Calculated properties

When Al2ScCON (R-3m, No. 166) is calculated with DFT-r2SCAN, the calculated band gap volume deformation potential is -2.69 eV, the bandgap shift per unit pressure is 14.1 meV per GPa and the calculated volume deformation potential of the minimum direct band gap is -4.05 eV. When AlGeO3 (P-31m, No. 162) is calculated with DFT-r2SCAN, the calculated band gap volume deformation potential is -12.11 eV, the bandgap shift per unit pressure is 85.0 meV per GPa and the calculated volume deformation potential of the minimum direct band gap is -12.11 eV. When Rb2AlH5 (P4/mmm) is calculated with DFT-r2SCAN, the calculated band gap volume deformation potential is -0.97 eV, the bandgap shift per unit pressure is 48.3 meV per GPa and the calculated volume deformation potential of the minimum direct band gap is -1.25 eV.